Computed values

TlPdSe (space group C2/m) by r2SCAN+rVV10 → resistivity times mean free path along worst axis 274 ×10⁻¹⁶ Ω m²
In3Pd2Sr (space group No. 63) by r2SCAN → resistivity times mean free path along worst axis 23.4 ×10⁻¹⁶ Ω m²
AlPt2Zr2 (space group No. 127) by r2SCAN → resistivity times mean free path along worst axis 24.1 ×10⁻¹⁶ Ω m²
Ni15ScGe4 (space group No. 123) by r2SCAN → resistivity times mean free path along worst axis 39.4 ×10⁻¹⁶ Ω m², spin polarisation of current 6 %
ZnMgCaSr (space group No. 99) by r2SCAN → resistivity times mean free path along worst axis 15.8 ×10⁻¹⁶ Ω m²
Mo2CaB6 (space group No. 71) by r2SCAN → resistivity times mean free path along worst axis 14.0 ×10⁻¹⁶ Ω m²
IrMgLa (space group No. 189) by r2SCAN → resistivity times mean free path along worst axis 29.2 ×10⁻¹⁶ Ω m²
In6Ir4La (space group No. 121) by r2SCAN → resistivity times mean free path along worst axis 35.9 ×10⁻¹⁶ Ω m²
Zn3Pd2Mg2 (space group No. 12) by r2SCAN → resistivity times mean free path along worst axis 11.2 ×10⁻¹⁶ Ω m²
Pt5Zn (space group C2/m) by r2SCAN → resistivity times mean free path along worst axis 12.9 ×10⁻¹⁶ Ω m²
Cr3P2 (space group No. 62) by r2SCAN → resistivity times mean free path along worst axis 103 ×10⁻¹⁶ Ω m²
NiVAs2 (space group No. 62) by r2SCAN → resistivity times mean free path along worst axis 32.8 ×10⁻¹⁶ Ω m²
VMoTe4 (space group Cm) by r2SCAN+rVV10 → resistivity times mean free path along worst axis 117 ×10⁻¹⁶ Ω m²
Ba2Pt4SnSb3 (space group P-4m2) by r2SCAN → resistivity times mean free path along worst axis 38.1 ×10⁻¹⁶ Ω m²
Sn2CuPdSr (space group No. 119) by r2SCAN → resistivity times mean free path along worst axis 13.6 ×10⁻¹⁶ Ω m²
Sn3Ga4Au4 (space group No. 71) by r2SCAN → resistivity times mean free path along worst axis 15.9 ×10⁻¹⁶ Ω m²